Simulation summary

SrIrAlSi2 in I-4m2 was studied in r2SCAN meta-GGA, where its plasma frequency equals 3.90 eV, its √⟨v_F²⟩ equals 6.19 ×10⁵ m/s, its product of electrical resistivity ρ and carrier mean free path λ equals 20.6 ×10⁻¹⁶ Ω m², its ωp,min equals 2.73 eV, its largest principal plasma frequency equals 4.37 eV and its resistivity × MFP along the best axis equals 16.5 ×10⁻¹⁶ Ω m².

Pd8Si2S in C2/m was studied in r2SCAN meta-GGA, where its plasma frequency equals 3.93 eV, its √⟨v_F²⟩ equals 4.92 ×10⁵ m/s, its product of electrical resistivity ρ and carrier mean free path λ equals 16.9 ×10⁻¹⁶ Ω m², its ωp,min equals 2.94 eV, its largest principal plasma frequency equals 4.54 eV and its resistivity × MFP along the best axis equals 14.0 ×10⁻¹⁶ Ω m².

Nb5WMo6 in Immm was studied in r2SCAN meta-GGA, where its plasma frequency equals 7.55 eV, its √⟨v_F²⟩ equals 8.37 ×10⁵ m/s, its product of electrical resistivity ρ and carrier mean free path λ equals 7.50 ×10⁻¹⁶ Ω m², its ωp,min equals 7.13 eV, its largest principal plasma frequency equals 7.97 eV and its resistivity × MFP along the best axis equals 6.85 ×10⁻¹⁶ Ω m².

Ca2MnNi3Ge4 in P-4m2 was studied in r2SCAN meta-GGA, where its plasma frequency equals 3.10 eV, its √⟨v_F²⟩ equals 3.57 ×10⁵ m/s, its product of electrical resistivity ρ and carrier mean free path λ equals 19.3 ×10⁻¹⁶ Ω m², its ωp,min equals 2.18 eV, its largest principal plasma frequency equals 3.47 eV and its resistivity × MFP along the best axis equals 15.6 ×10⁻¹⁶ Ω m².